{"formula": "amorphous In-Ga-O with In:Ga = 2:1", "case": "In atom (bonded to 5 O; 2.87 Å from the defect) at an O vacancy with one H 2.6 Å away (charge -1; as H on metal; the missing O was bonded to 2 In and 1 Ga; the metals nearest to the vacant site are In at 1.4 Å, In at 1.9 Å, Ga at 2.2 Å, In at 3.4 Å and In at 3.4 Å)", "xc": "LAK on r²SCAN geometries", "remark": "such values missed their lab check, which had only other elements; a learned potential made the glass; metals trap two of the electrons, and in HSE06 such forms are almost never as stable as charge +1", "¹¹⁵In nuclear quadrupole coupling constant (C_Q) [MHz]": 285}